- ErVO3 in Pnma: DFT-r2SCAN shear modulus 95 GPa, Young's modulus 247 GPa
- YZr4Ru5 in R-3m: DFT-r2SCAN shear modulus 81 GPa, Young's modulus 210 GPa
- Ba2GaTe4 in P21/c: r2SCAN+rVV10 shear modulus 13 GPa, Young's modulus 33 GPa
- GdZnIn in P6_3/mmc: DFT-r2SCAN shear modulus 48 GPa, Young's modulus 117 GPa
- Pt3B2 in R-3c: DFT-r2SCAN shear modulus 83 GPa, Young's modulus 225 GPa
- LaAg2Si2 in I4/mmm: DFT-PBEsol shear modulus 62 GPa, Young's modulus 155 GPa
- K3Ag3As2 in R-3m: r2SCAN+rVV10 shear modulus 13 GPa, Young's modulus 35 GPa
- Ti4SnO10 in P-1: DFT-r2SCAN shear modulus 103 GPa, Young's modulus 264 GPa